## amorphous InGaZnO4 (cooled at 270 K/ps), Ga atom (bonded to 4 O; 3.38 Å from the defect) at an O vacancy holding one H (charge +1; as H on metal; the missing O was bonded to 1 Ga and 3 Zn; nearest metals Ga at 1.8 Å, Zn at 2.1 Å, Zn at 2.3 Å, Zn at 2.8 Å and Zn at 2.9 Å)
LAK on r2SCAN geometries results
remark: such values missed their lab check; a learned potential made the glass
nuclear quadrupole coupling constant C_Q of ⁷¹Ga: -14.8 MHz